Simulation summary

Cu2FeSnS4 (I-42m), (100) surface, 8.1 Å film by PBEsol+SOC (remark: not the ground state) -> surface energy 0.8 J m-2
Y3N2 (R-3m), (11-20)-oriented surface, 5.2 Å film by r²SCAN -> surface energy 1.5 J m-2